First-principles data

film of W3Re on Al2O3 by r²SCAN with HSE06 band edges (remark: a learned potential made the glass; doubtful) → p-type Schottky barrier 4.205 eV
film of largely disordered Zn3Au on Al2O3, interfacial oxygen 4.5 nm⁻² by r²SCAN with HSE06 band edges (remark: a learned potential made the glass; doubtful) → p-type Schottky barrier 3.897 eV
film of Ti3W on ZrO2 by r²SCAN with HSE06 band edges (remark: a learned potential made the glass; doubtful) → p-type Schottky barrier 4.131 eV
film of largely disordered HfRu on ZrO2, interfacial oxygen 2 nm⁻² by r²SCAN with HSE06 band edges (remark: a learned potential made the glass; doubtful) → p-type Schottky barrier 3.982 eV
single-layer BiOBr supported on Co (0001) by r²SCAN+rVV10 with HSE06 band edges (remark: this method failed a lab check: a barrier's change between two contacts, against spectra) → p-type Schottky barrier 3.517 eV
film of crystalline MoTaC2 on Al2O3 by r²SCAN with HSE06 band edges (remark: a learned potential made the glass; doubtful) → p-type Schottky barrier 4.252 eV
film of Nb3Sb on HfO2 by r²SCAN with HSE06 band edges (remark: a learned potential made the glass; doubtful) → p-type Schottky barrier 4.032 eV
4H-SiC with a Tm0.9Ti0.1O1.55 overlayer by r²SCAN with hybrid band edges (remark: a learned potential made the glass; 4f levels left out) → hole barrier height 2.33 eV
crystalline Ti3AlN4 on amorphous Al2O3 with 2 O/nm² between them by r²SCAN with HSE06 band edges (remark: a learned potential made the glass; doubtful) → p-type Schottky barrier 4.204 eV
monolayer PbI2 on Pd(110) by r²SCAN+rVV10 with HSE06 band edges (remark: the sheet didn't stay whole; this method failed a lab check: a barrier's change between two contacts, against spectra) → p-type Schottky barrier 1.927 eV
GaN (0001) with a La2O3 overlayer by r²SCAN with dielectric-dependent hybrid r²SCAN band edges (remark: a learned potential made the glass; this method failed its lab check) → hole barrier height 0.21 eV, internal photoemission barrier 5.17 eV; vs measured: the interface of GaN with La2O3: valence band offset = 1.9 eV (GaN's edge is the higher, MBE film, XPS)
crystalline Sc on amorphous Al2O3 with 4.5 O/nm² between them by r²SCAN with HSE06 band edges (remark: a learned potential made the glass; doubtful) → p-type Schottky barrier 5.153 eV